Computed values

crystal & case & method & remark & result \\
\hline
aminated monoclinic HfO2(001), with 3.8 bridging NH2 and 3.8 bridging OH per nm² & reaction MoO2Cl2 → MoO2Cl* + Cl*, 1.06 nm² cell, gas at 10 Pa & transition-state theory on ωB97M-V//r2SCAN+rVV10 & r2SCAN+rVV10 missed its lab check on sticking probabilities; a lower path may exist; the slab has a lower form & log10 of the rate constant of the reaction from the adsorbed state in s⁻¹ (250 °C) 5.1 \\
bare W(110) & reaction MoCl5 → MoCl4* + Cl* at a full inhibitor layer of phenylphosphonic acid (bound by PhPO3H2 → PC6H6O3* + ½ H2; 2.0 per nm²), 1.48 nm² cell, gas at 10 Pa & transition-state theory on rev-vdW-DF2//r2SCAN+rVV10 & not checked against measurements; from a constrained structure, not a true saddle; the adsorbed precursor is ionized, so this holds only at about one per cell; with estimated vibrations & log10 of the rate constant of the reaction from the adsorbed state in s⁻¹ (400 °C) -8.3 \\
clean ruthenium (0001) surface & reaction [C3H3N2]* + Ru(tmm)(CO)3 → [C3H3N2]Ru(tmm)(CO)2* + CO (Ru(tmm)(CO)3 = tricarbonyl(trimethylenemethane)ruthenium) at a full inhibitor layer of imidazole (bound by imidazole → C3H3N2* + ½ H2; 4.4 per nm²), 1.57 nm² cell, gas at 10 Pa & transition-state theory on rev-vdW-DF2//r2SCAN+rVV10 & not checked against measurements; a spectator ligand has slipped on or left its metal; an unconfirmed saddle; the top may be a constrained point on the way into the layer; with estimated vibrations & log10 of the rate constant of the reaction from the adsorbed state in s⁻¹ (250 °C) -1.7 \\